Relaxed structures from a DFT study of O on As's site at the As core of the Frank partial of vacancy type in GaAs (F-43m)

They can include metastable forms and reference structures, such as a clean host or a free molecule. Learned potentials proposed many of the starting structures, and made any amorphous part.

The defect in the dipole's cell (As307Ga308O, net moment 1 μB), relaxed in r2SCAN:
616
Lattice="21.3215 -21.2769 -1.8854 20.0624 21.2769 1.9412 0 0 16.0337" pbc="T T T"
Ga 10.271 -3.615 -0.078
As 26.292 -8.588 0.045
Ga 28.541 -7.622 0.028
Ga 7.86 -6.633 0.033
As 21.709 -5.306 0.047
As 28.514 -5.212 0.032
Ga 24.011 -4.543 0.044
Ga 17.185 -4.317 0.048
As 7.909 -4.165 0.016
Ga 30.558 -3.887 0.047
Ga 3.349 -2.956 0.027
As 24.105 -2.108 0.039
Ga 29.549 -1.701 0.037
Ga 26.369 -1.225 0.029
As 3.49 -0.471 0.036
As 19.104 -18.34 0.091
Ga 21.493 -17.578 0.096
As 21.581 -15.115 0.076
Ga 23.94 -14.339 0.074
Ga 16.941 -14.091 0.075
As 23.969 -11.875 0.059
As 16.996 -11.623 0.064
Ga 26.292 -11.048 0.053
Ga 19.344 -10.942 0.063
Ga 12.428 -10.385 0.069
As 19.376 -8.492 0.054
As 12.441 -7.927 0.073
Ga 21.701 -7.752 0.053
As 33.074 -7.48 0.055
Ga 14.801 -7.34 0.062
Ga 35.271 -6.276 0.068
As 14.825 -4.893 0.067
As 35.279 -3.744 0.06
Ga 37.635 -2.855 0.061
As 17.239 -1.9 0.062
Ga 19.556 -1.165 0.058
As 37.706 -0.356 0.051
As 9.564 9.95 1.937
Ga 29.701 -10.636 2.049
As 29.763 -8.17 2.049
As 8.965 -7.537 2.047
Ga 11.315 -6.926 2.045
As 25.154 -5.318 2.045
As 11.322 -4.43 2.031
Ga 27.414 -4.39 2.036
Ga 13.69 -3.91 2.033
As 4.505 -3.831 2.028
Ga 6.894 -3.153 2.023
As 20.687 -2.012 2.049
As 27.732 -1.958 2.036
As 13.614 -1.448 1.981
Ga 22.996 -1.247 2.045
Ga 16.052 -1.045 2.029
As 7.169 -0.645 2.005
As 34.065 -0.307 2.044
Ga 4.808 0.322 2.012
Ga 31.875 0.996 2.032
As 22.989 1.181 2.045
Ga 25.298 1.957 2.036
As 4.987 2.816 2.024
As 32.156 3.481 2.022
Ga 34.54 4.038 2.024
As 25.304 4.364 2.027
Ga 27.649 4.935 2.022
Ga 20.825 5.301 2.038
As 7.38 6.157 1.987
As 34.648 6.527 2.01
As 27.724 7.37 2.007
Ga 9.556 7.462 1.981
As 14.05 7.605 1.984
As 20.837 7.739 2.003
Ga 30.102 7.877 2.007
Ga 23.153 8.481 2.004
Ga 16.293 8.552 1.987
As 30.123 10.336 1.996
As 23.182 10.924 1.987
As 16.293 11 1.973
Ga 11.687 11.299 1.956
Ga 25.522 11.609 1.989
Ga 18.597 11.852 1.978
As 25.558 14.056 1.975
As 18.629 14.311 1.965
Ga 20.968 15.1 1.971
As 21.04 17.561 1.96
As 22.682 -18.406 2.105
Ga 17.936 -17.486 2.094
As 25.12 -15.149 2.08
As 18.059 -15.005 2.078
Ga 20.421 -14.274 2.08
Ga 27.468 -14.302 2.07
As 20.478 -11.81 2.066
As 27.481 -11.797 2.062
As 13.543 -11.321 2.062
Ga 22.816 -11.045 2.063
Ga 15.894 -10.699 2.065
As 22.842 -8.586 2.054
As 15.918 -8.243 2.058
Ga 25.155 -7.77 2.05
Ga 18.268 -7.611 2.056
Ga 31.895 -6.798 2.059
As 18.292 -5.174 2.052
Ga 20.608 -4.449 2.05
As 31.891 -4.284 2.052
Ga 34.054 -2.941 2.056
Ga 38.947 0.456 2.052
As 16.11 1.341 2.1
Ga 18.42 2.101 2.071
Ga 7.415 3.587 2.08
As 18.533 4.524 2.054
Ga 13.975 5.196 2.068
As 11.673 4.408 2.367
As 10.865 6.71 3.878
As 19.965 20.877 3.948
Ga 12.436 -10.369 4.049
As 12.445 -7.909 4.024
Ga 28.521 -7.59 4.049
Ga 14.799 -7.31 4.043
As 28.503 -5.189 4.048
As 14.815 -4.853 4.023
Ga 17.181 -4.298 4.047
Ga 3.35 -2.954 4.023
As 24.108 -2.111 4.049
As 17.224 -1.88 4.023
Ga 29.55 -1.7 4.022
Ga 19.545 -1.158 4.033
Ga 26.374 -1.231 4.048
As 3.501 -0.472 3.995
Ga 1.16 0.399 3.994
As 30.535 0.501 4.04
Ga 35.357 0.517 4.039
As 26.401 1.151 4.047
O 12.951 1.441 3.995
Ga 21.844 2.022 4.037
As 8.71 2.603 4.047
As 35.616 3.052 4.032
Ga 3.755 3.651 4.001
As 28.738 4.124 4.044
As 21.919 4.455 4.043
Ga 31.125 4.487 4.038
Ga 24.226 5.198 4.047
Ga 17.369 5.291 4.048
As 31.209 6.947 4.016
Ga 33.573 7.493 4.016
As 24.273 7.629 4.006
As 17.403 7.737 4.004
Ga 12.798 8.219 3.964
Ga 26.613 8.289 3.99
Ga 19.705 8.562 4.007
As 12.887 10.672 3.965
As 26.645 10.725 3.986
As 19.734 11.016 3.986
Ga 29.019 11.274 3.997
Ga 15.112 11.753 3.974
Ga 22.062 11.79 3.988
As 15.144 14.237 3.961
As 22.114 14.249 3.976
Ga 24.468 14.973 3.98
Ga 17.458 15.124 3.966
As 17.499 17.595 3.954
Ga 19.866 18.399 3.959
As 19.106 -18.341 4.103
Ga 21.495 -17.581 4.108
As 21.578 -15.118 4.088
Ga 23.936 -14.343 4.084
Ga 16.94 -14.098 4.079
As 23.963 -11.878 4.071
As 16.997 -11.629 4.065
Ga 26.281 -11.046 4.064
Ga 19.345 -10.945 4.067
As 26.287 -8.585 4.059
As 19.38 -8.494 4.057
Ga 21.705 -7.754 4.057
As 33.074 -7.468 4.068
Ga 7.875 -6.591 4.052
Ga 35.271 -6.268 4.073
As 21.714 -5.308 4.051
Ga 24.017 -4.546 4.05
As 7.934 -4.107 4.055
Ga 30.558 -3.884 4.053
As 35.278 -3.739 4.061
Ga 10.307 -3.544 4.13
Ga 37.634 -2.851 4.068
Ga 12.734 -0.443 4.108
As 37.706 -0.353 4.055
Ga 8.223 0.162 4.127
As 19.535 1.272 4.066
Ga 14.798 2.036 4.065
As 15.078 4.436 4.077
Ga 11.454 2.833 4.206
As 10.391 -1.086 4.751
Ga 28.616 1.832 4.799
Ga 9.556 7.414 5.83
As 7.362 6.165 5.941
As 9.573 9.937 5.917
Ga 29.696 -10.636 6.021
As 15.914 -8.252 6.036
As 29.765 -8.165 6.048
As 18.286 -5.181 6.045
As 11.407 -4.621 6.036
Ga 13.735 -3.956 6.04
As 4.471 -3.84 6.034
As 20.658 -2.02 6.043
As 27.754 -1.954 6.05
Ga 22.973 -1.258 6.046
Ga 4.666 0.352 6.022
Ga 31.934 0.875 6.042
As 22.937 1.17 6.037
Ga 25.219 1.915 6.036
As 4.985 2.83 5.992
As 32.153 3.418 6.03
Ga 7.437 3.612 5.982
Ga 34.526 4.027 6.034
As 25.346 4.345 6.03
Ga 27.675 5.069 6.026
Ga 20.8 5.297 6.039
As 34.646 6.518 6.023
As 13.99 7.528 5.974
As 27.711 7.468 6.013
As 20.853 7.738 6.005
Ga 30.107 7.898 6.013
Ga 16.242 8.508 6.003
Ga 23.167 8.49 6.006
As 30.133 10.354 6.002
As 23.193 10.934 5.993
As 16.28 10.972 5.98
Ga 11.679 11.313 5.956
Ga 25.538 11.607 5.995
Ga 18.585 11.839 5.986
As 25.577 14.065 5.986
As 18.624 14.303 5.972
Ga 20.965 15.097 5.975
As 21.04 17.56 5.963
As 22.7 -18.403 6.113
Ga 17.932 -17.486 6.101
As 25.129 -15.146 6.091
As 18.055 -15.005 6.086
Ga 20.416 -14.274 6.087
Ga 27.487 -14.317 6.07
As 20.475 -11.81 6.074
As 27.483 -11.806 6.066
As 13.534 -11.3 6.066
Ga 22.811 -11.043 6.072
Ga 15.892 -10.704 6.059
As 22.841 -8.584 6.063
Ga 25.152 -7.765 6.061
As 8.974 -7.552 6.05
Ga 18.264 -7.616 6.055
Ga 11.354 -7.056 6.052
Ga 31.89 -6.783 6.065
As 25.155 -5.314 6.056
Ga 20.603 -4.455 6.05
Ga 27.414 -4.383 6.057
As 31.888 -4.269 6.064
Ga 6.834 -3.144 6.053
Ga 34.068 -2.952 6.066
As 13.846 -1.502 6.052
Ga 16.206 -1.028 6.068
As 6.924 -0.621 6.068
As 34.125 -0.335 6.053
Ga 38.956 0.454 6.06
As 16.035 1.369 6.103
Ga 18.372 2.115 6.056
As 18.495 4.536 6.068
Ga 13.909 5.089 6.101
As 12.16 3.407 6.454
As 10.392 -1.138 7.291
Ga 28.615 1.835 7.271
Ga 10.278 -3.58 7.937
Ga 8.336 0.224 7.944
As 10.681 6.87 7.898
Ga 14.81 -7.369 8.039
As 14.841 -4.934 8.016
As 7.918 -4.151 8.031
Ga 3.35 -2.949 8.04
As 24.109 -2.11 8.047
Ga 26.374 -1.226 8.04
Ga 12.719 -0.559 8.038
As 3.492 -0.464 8.049
Ga 1.156 0.402 8.032
As 30.532 0.504 8.04
As 26.402 1.155 8.029
As 19.564 1.26 8.027
Ga 21.863 2.019 8.043
As 35.614 3.048 8.039
Ga 3.787 3.656 7.999
As 28.738 4.13 8.012
As 21.922 4.453 8.035
Ga 31.127 4.488 8.018
Ga 24.227 5.197 8.014
As 31.21 6.949 8.016
Ga 33.57 7.508 8.019
As 24.269 7.628 8.015
As 17.452 7.784 8
Ga 12.823 8.186 7.973
Ga 26.609 8.284 8.033
Ga 19.744 8.588 8.003
As 12.871 10.652 7.964
As 26.64 10.719 8.01
As 19.75 11.035 7.99
Ga 29.011 11.265 8.004
Ga 15.104 11.746 7.976
Ga 22.074 11.799 7.995
As 15.139 14.236 7.966
As 22.112 14.253 7.982
Ga 24.461 14.969 7.984
Ga 17.458 15.124 7.972
As 17.501 17.597 7.961
Ga 19.873 18.403 7.965
As 19.99 20.881 7.954
As 19.103 -18.339 8.107
Ga 21.492 -17.577 8.108
As 21.575 -15.114 8.094
Ga 23.932 -14.337 8.089
Ga 16.942 -14.091 8.087
As 23.962 -11.874 8.078
As 16.996 -11.624 8.069
Ga 26.282 -11.043 8.068
Ga 19.344 -10.944 8.075
Ga 12.427 -10.386 8.08
As 26.287 -8.584 8.067
As 19.377 -8.494 8.061
As 12.442 -7.927 8.079
Ga 21.702 -7.753 8.065
Ga 28.53 -7.606 8.062
As 33.07 -7.466 8.073
Ga 7.867 -6.623 8.05
Ga 35.272 -6.27 8.084
As 21.711 -5.308 8.055
As 28.506 -5.2 8.063
Ga 24.014 -4.545 8.058
Ga 17.193 -4.328 8.055
Ga 30.556 -3.885 8.071
As 35.278 -3.74 8.077
Ga 37.635 -2.853 8.078
As 17.257 -1.913 8.073
Ga 29.549 -1.699 8.059
Ga 19.568 -1.17 8.064
As 37.707 -0.355 8.067
Ga 35.356 0.515 8.065
As 8.577 2.832 8.052
As 15.134 4.525 8.135
Ga 17.402 5.358 8.09
Ga 14.987 2.122 8.211
Ga 10.687 4.368 8.156
As 12.63 1.768 8.829
Ga 9.475 7.552 9.87
As 9.531 10.014 9.937
As 11.321 -4.467 10.04
Ga 13.732 -4.116 10.028
As 4.5 -3.831 10.041
Ga 6.888 -3.163 10.035
As 13.716 -1.722 10
As 7.164 -0.65 10.013
Ga 4.805 0.321 10.028
Ga 31.872 0.997 10.05
As 23.003 1.179 10.043
Ga 25.308 1.957 10.044
As 4.972 2.82 10.034
As 32.155 3.481 10.039
Ga 7.377 3.617 10.045
Ga 34.54 4.037 10.041
As 25.307 4.365 10.036
Ga 27.651 4.935 10.035
Ga 20.841 5.308 10.044
As 7.351 6.184 9.987
As 34.648 6.526 10.025
As 27.724 7.37 10.021
As 14.09 7.647 9.974
As 20.85 7.746 10.018
Ga 30.102 7.875 10.021
Ga 23.163 8.487 10.019
Ga 16.335 8.579 9.998
As 30.122 10.334 10.009
As 23.189 10.931 10.003
As 16.305 11.021 9.985
Ga 11.684 11.32 9.959
Ga 25.528 11.616 10.005
Ga 18.61 11.865 9.991
As 25.565 14.064 9.99
As 18.635 14.321 9.979
Ga 20.974 15.107 9.984
As 21.042 17.567 9.975
As 22.673 -18.406 10.12
Ga 17.936 -17.483 10.111
As 25.111 -15.147 10.098
As 18.056 -15.001 10.097
Ga 20.419 -14.273 10.099
Ga 27.452 -14.292 10.081
As 20.473 -11.809 10.084
As 27.47 -11.792 10.082
As 13.542 -11.325 10.074
Ga 22.811 -11.043 10.084
Ga 15.896 -10.71 10.073
Ga 29.69 -10.641 10.076
As 22.836 -8.584 10.074
As 15.92 -8.261 10.055
As 29.761 -8.175 10.077
Ga 25.149 -7.769 10.072
As 8.957 -7.558 10.06
Ga 18.27 -7.625 10.067
Ga 11.305 -6.952 10.055
Ga 31.894 -6.799 10.082
As 25.149 -5.316 10.066
As 18.3 -5.191 10.057
Ga 20.614 -4.456 10.061
Ga 27.408 -4.385 10.066
As 31.89 -4.285 10.075
Ga 34.054 -2.942 10.075
As 20.704 -2.02 10.053
As 27.727 -1.953 10.061
Ga 23.009 -1.249 10.056
Ga 16.095 -1.085 10.06
As 34.063 -0.307 10.062
Ga 38.946 0.457 10.069
As 16.282 1.304 10.077
Ga 18.544 2.093 10.063
As 18.557 4.522 10.059
Ga 13.991 5.255 10.155
As 11.572 4.723 10.607
As 12.805 1.438 11.363
As 10.842 6.848 11.755
As 12.445 -7.93 12.038
As 14.848 -4.953 12.048
Ga 3.346 -2.959 12.039
As 17.274 -1.922 12.033
Ga 29.547 -1.701 12.042
Ga 19.583 -1.174 12.047
As 3.494 -0.475 12.008
Ga 1.155 0.397 12.01
Ga 15.082 2.095 12.012
As 35.616 3.052 12.049
Ga 3.74 3.653 12.014
As 21.936 4.454 12.049
As 31.207 6.944 12.032
Ga 33.57 7.49 12.031
As 24.275 7.628 12.023
As 17.44 7.775 12.019
Ga 12.887 8.255 11.956
Ga 26.613 8.284 12.006
Ga 19.736 8.587 12.024
As 12.888 10.692 11.972
As 26.641 10.718 12.002
As 19.747 11.034 12.002
Ga 29.014 11.259 12.011
Ga 15.125 11.761 11.988
Ga 22.073 11.799 12.005
As 15.145 14.241 11.976
As 22.116 14.256 11.991
Ga 24.469 14.973 11.996
Ga 17.462 15.125 11.982
As 17.499 17.596 11.971
Ga 19.866 18.4 11.974
As 19.964 20.878 11.963
As 19.105 -18.34 12.12
Ga 21.494 -17.58 12.129
As 21.579 -15.116 12.107
Ga 23.937 -14.342 12.109
Ga 16.938 -14.093 12.099
As 23.961 -11.877 12.092
As 16.991 -11.623 12.087
Ga 26.279 -11.048 12.091
Ga 19.341 -10.945 12.088
Ga 12.431 -10.384 12.064
As 26.284 -8.586 12.08
As 19.374 -8.495 12.078
Ga 21.698 -7.752 12.078
Ga 28.523 -7.6 12.079
As 33.075 -7.485 12.084
Ga 14.815 -7.381 12.067
Ga 7.85 -6.637 12.065
Ga 35.273 -6.275 12.092
As 21.707 -5.306 12.072
As 28.503 -5.197 12.073
Ga 24.01 -4.544 12.071
Ga 17.198 -4.337 12.061
As 7.892 -4.166 12.062
Ga 30.555 -3.887 12.077
Ga 10.261 -3.654 12.149
As 35.279 -3.744 12.078
Ga 37.635 -2.853 12.086
As 24.104 -2.109 12.071
Ga 26.369 -1.227 12.07
Ga 12.707 -0.846 12.062
As 37.705 -0.354 12.072
Ga 8.23 0.096 12.137
As 30.53 0.502 12.059
Ga 35.355 0.516 12.057
As 26.39 1.155 12.07
As 19.608 1.256 12.074
Ga 21.895 2.019 12.052
As 8.564 2.592 12.071
As 28.734 4.121 12.061
As 15.193 4.485 12.093
Ga 31.121 4.485 12.055
Ga 24.237 5.198 12.059
Ga 17.454 5.345 12.06
Ga 11.064 2.93 12.209
As 10.342 -1.236 12.767
Ga 28.608 1.83 12.82
As 7.339 6.139 13.949
Ga 9.555 7.306 13.894
As 9.601 9.852 13.898
Ga 29.736 -10.713 14.044
As 13.899 -1.653 14.013
Ga 16.234 -1.059 14.047
Ga 4.655 0.335 14.038
As 4.942 2.817 14.013
As 32.152 3.418 14.047
Ga 7.358 3.598 14.032
Ga 27.672 5.065 14.045
As 34.644 6.52 14.04
As 13.985 7.501 13.991
As 27.708 7.463 14.031
As 20.859 7.739 14.025
Ga 30.103 7.89 14.031
Ga 16.247 8.503 14.016
Ga 23.17 8.486 14.025
As 30.127 10.343 14.019
As 23.186 10.926 14.011
As 16.276 10.968 13.997
Ga 11.688 11.29 13.978
Ga 25.529 11.589 14.013
Ga 18.586 11.837 14.003
As 25.555 14.041 14.003
As 18.622 14.301 13.989
Ga 20.963 15.095 13.992
As 21.036 17.558 13.979
As 22.696 -18.405 14.136
Ga 17.932 -17.484 14.12
As 25.141 -15.15 14.111
As 18.054 -15.002 14.105
Ga 20.416 -14.273 14.107
Ga 27.507 -14.328 14.115
As 20.473 -11.809 14.094
As 27.494 -11.82 14.083
As 13.532 -11.301 14.086
Ga 22.81 -11.042 14.093
Ga 15.89 -10.704 14.094
As 22.837 -8.583 14.083
As 15.911 -8.253 14.089
As 29.783 -8.223 14.055
Ga 25.148 -7.765 14.081
As 8.965 -7.571 14.067
Ga 18.262 -7.621 14.083
Ga 11.349 -7.091 14.07
Ga 31.893 -6.803 14.083
As 25.151 -5.313 14.075
As 18.286 -5.186 14.078
As 11.408 -4.667 14.06
Ga 20.601 -4.455 14.077
Ga 27.411 -4.382 14.074
As 31.891 -4.284 14.078
Ga 13.758 -4.07 14.057
As 4.461 -3.85 14.051
Ga 6.827 -3.173 14.065
Ga 34.069 -2.959 14.082
As 20.661 -2.021 14.077
As 27.747 -1.952 14.07
Ga 22.974 -1.255 14.073
As 6.912 -0.646 14.077
As 34.123 -0.338 14.069
Ga 38.954 0.454 14.077
Ga 31.932 0.875 14.058
As 22.932 1.172 14.08
As 16.161 1.342 14.065
Ga 25.215 1.916 14.068
Ga 18.465 2.103 14.059
Ga 34.525 4.029 14.051
As 25.343 4.345 14.051
As 18.547 4.53 14.07
Ga 14.02 5.058 14.125
Ga 20.836 5.298 14.052
As 12.063 3.481 14.405
As 10.367 -1.202 15.282
Ga 28.613 1.834 15.294
Ga 12.708 -0.548 15.816
Ga 8.322 0.192 15.951
Ga 3.78 3.652 16.036
As 28.737 4.129 16.032
Ga 31.125 4.488 16.037
Ga 24.225 5.193 16.039
As 10.694 6.808 15.957
As 31.208 6.948 16.035
Ga 33.568 7.507 16.038
As 24.265 7.623 16.037
As 17.447 7.791 16.02
Ga 12.826 8.156 16.004
Ga 19.742 8.591 16.02
As 12.87 10.628 15.986
As 26.633 10.709 16.029
As 19.747 11.034 16.009
Ga 29.004 11.252 16.022
Ga 15.101 11.735 15.997
Ga 22.07 11.795 16.013
As 15.139 14.227 15.985
As 22.106 14.248 16
Ga 24.454 14.959 16.001
Ga 17.457 15.119 15.991
As 17.5 17.593 15.979
Ga 19.873 18.4 15.984
As 19.988 20.88 15.972
Ga 1.155 0.4 16.05
As 30.532 0.502 16.058
Ga 35.357 0.515 16.081
As 26.4 1.156 16.056
As 19.534 1.265 16.093
Ga 21.842 2.018 16.09
Ga 15.059 2.119 16.097
As 8.533 2.798 16.058
As 35.614 3.049 16.056
As 15.219 4.513 16.134
As 21.92 4.451 16.065
Ga 17.463 5.371 16.079
Ga 26.605 8.277 16.052
As 12.658 1.845 16.203
Ga 10.624 4.295 16.183
